Computed values

crystal & symmetry & system & theory & result \\
\hline
Zr$_{3}$HfN$_{4}$ & R$\bar{3}$m & neutral antisite zirconium on the hafnium sublattice (ZrHf), 32-atom cell & PBEsol & electronic density of states near the Fermi level (within about 0.4 eV) 0.305 states/eV per atom \\
RuLaBa$_{2}$O$_{6}$ & R$\bar{3}$ & iridium atom occupying a ruthenium lattice site (IrRu), 25% Ir & PBEsol & lattice constant a 6.057 angstrom; lattice constant c 14.56 angstrom; mean dopant-site bond length (CN = 6) 1.958 angstrom; change in average atomic volume 0.129 % \\